Calculated properties

Formula; Space group; System; Method; Remark; Result
magnesium lanthanum nitride (MgLa3N); Pmmm; -2% biaxial strain in the (010) plane; PET-OMat-S (machine-learned potential); -; volume per atom 27.1 Å³ per atom
Na3SiTe3; C2/m; -; DFT-HSE06; -; theoretical Eg (direct) 2.324 eV
KH2PO3S; Cm; +1% biaxial strain in the (001) plane; vdW-DF; -; "strain energy 0.537 meV per atom; mean in-plane stress σ∥ (positive = tensile) 0.569 GPa"
TiNiCu2 intermetallic; P21/m; -0.5% biaxial strain in the (001) plane; SG4; -; N(E) within ~0.2 eV of EF 0.685 states/eV per atom
Y2Pt2In intermetallic; P4/mbm; -; SevenNet-l3i5 (machine-learned potential); -; ΔHf -1.11 eV/atom
Rh4Ni intermetallic; R-3m; -; DFT-PBEsol; -; "N(E) within ~0.2 eV of EF 1.440 states/eV per atom; electron spin polarization in an energy window around EF -12.99 %; isotropic shear modulus μ (Hill approximation) 155.8 GPa; Hill Young's modulus EH 394.0 GPa; C11 518.0 GPa; C12 178.8 GPa"
Cu2ZnGeTe4; I-4; -; DFT-HSE06; doubtful: it includes the strain energy of another functional's geometry; ΔHf -0.31 eV/atom
C4H4As8; P21/c; at 6 GPa; HSE12; doubtful: the k-points may have missed a band edge, or a crossing of bands; theoretical bandgap 0.20 eV
CrCd3; Pm-3m; -; r2SCAN+SOC; not the ground state; "N(E) within ~0.2 eV of EF 0.420 states/eV per atom; maximum local spin moment 3.998 μ_B; max. abs. orbital moment on a single atom 0.028 μ_B"
AuSO4; I-4; -; revTPSS; doubtful: a missing or small moment may come from starting with too little spin, or none; N(E) within ~0.2 eV of EF 0.679 states/eV per atom
V2CrS4Se2; P3m1; -; r2SCAN-L; doubtful: it includes the strain energy of another functional's geometry; ΔHf -0.83 eV/atom
TiSi3VC5; P3m1; -; LAK; -; N(E) within ~0.2 eV of EF 0.292 states/eV per atom
TaRuCo2 intermetallic; I4/mmm; +1.6% biaxial strain in the (001) plane, other dimensions held; DFT-r2SCAN; -; "mean NN distance 2.642 Å; minimum first-shell distance around Ru 2.642 Å; longest Ru bond length in the first coordination shell 2.663 Å"
Ni4In; Imma; -; PET-OMat-S (machine-learned potential); -; ΔHf 0.00 eV/atom
SnSi4Ge4C; Cm; +1.5% biaxial strain in the (100) plane; GFN1-xTB (tight binding); -; "strain energy 4.263 meV per atom; mean in-plane stress σ∥ (positive = tensile) 2.187 GPa"
RbKP6; I422; -; PET-MAD-S 1.6 (machine-learned potential); -; volume per atom 32.8 Å³ per atom